Simulation summary

Compound & Symmetry & Theory & Remark & Result \\
\hline
C16H22O8 & P-1 & DFT-LDA & doubtful: it includes the strain energy of another functional's geometry & ΔH$_{f}$ -0.47 eV atom⁻¹ \\
D022 TaAl$_{3}$ & - & MACE-MPA-0 (machine-learned potential) & - & modulus of rigidity (Hill average) 115.2 GPa; polycrystalline Young's modulus (Hill) 279.0 GPa; second-order elastic constant C$_{11}$ 252.9 GPa; second-order elastic constant C$_{12}$ 154.5 GPa; second-order elastic constant C$_{13}$ 71.29 GPa; second-order elastic constant C$_{33}$ 347.6 GPa \\